DFT results

Crystal	Space group	Case	Theory	Remark	Formation energy with Fermi level at valence band top (charge +3) [eV]	Formation energy with Fermi level at valence band top (charge +2) [eV]	Formation energy with Fermi level at valence band top (charge +1) [eV]	Formation energy with Fermi level at valence band top (charge 0) [eV]	Formation energy with Fermi level at valence band top (charge -1) [eV]
YSc3O6	Ia-3	N on O's site, in the growth that favours it most	r2SCAN with HSE06 band edges	further charges may be stable	-1.44	-1.04	0.65	2.28	4.44